{"formula": "rock-salt magnesium oxide", "case": "N_O–V_Mg, charge 0, spin 1/2, about Cs symmetry, nucleus: Mg with 5 O at 2.03 to 2.16 Å and 1 N at 2.21 Å, 2.21 Å from the atom with the most spin, mean of 2 alike", "xc": "HSE", "remark": "this charge is never the stable one; the isotropic part lacks core polarization", "²⁵Mg principal hyperfine coupling constant of smallest magnitude [MHz]": 2.47, "principal value of A(²⁵Mg) with the second-largest magnitude [MHz]": 2.88, "largest-magnitude ²⁵Mg A-tensor eigenvalue [MHz]": 2.96}